{"compound": "HfZrO4", "space_group": "Pc", "system": "Ti on Hf's site, polar orthorhombic phase, Hf and Zr in alternate (001) planes, charge -2, spin 1, about C1 symmetry, nucleus: Zr with 7 O at 2.05 to 2.34 Å, 3.38 Å from the atom with the most spin", "method": "DD-PBE0 on HSE06 geometries", "remark": "not checked against measurements", "C_Q(⁹¹Zr) [MHz]": 18.9}
{"compound": "monoclinic ZrO2", "space_group": "P21/c", "system": "C on O's site, charge +2, spin 1, on the O site with 3 Zr at a mean 2.09 Å, about C1 symmetry, nucleus: Zr with 6 O at 2.03 to 2.32 Å and 1 C at 2.44 Å, 2.44 Å from the atom with the most spin", "method": "r2SCAN on HSE06 geometries", "remark": "this charge is never the stable one; the ground state is unsure", "C_Q(⁹¹Zr) [MHz]": -34.6, "Voronoi spin population of the atom [electrons]": 0.081}
{"compound": "zirconium(IV) silicate", "space_group": "#141", "system": "point defect V_Si, charge -1, spin 1/2, about C1 symmetry, nucleus: Zr with 8 O at 2.10 to 2.28 Å, 3.1 Å from the atom with the most spin", "method": "DD-PBE0 on HSE06 geometries", "remark": "the state is in doubt", "C_Q(⁹¹Zr) [MHz]": -14.0, "Voronoi spin population of the atom [electrons]": 0.003}